Simulation summary

orthorhombic DyGa (Cmcm); DFT (r2SCAN) (remark: 4f moments left out); log moment slope with log volume: -0.43; hydrostatic bulk modulus: 73.6 GPa
rhombohedral CaHgO2 (R-3m); DFT (r2SCAN); bulk modulus: 77 GPa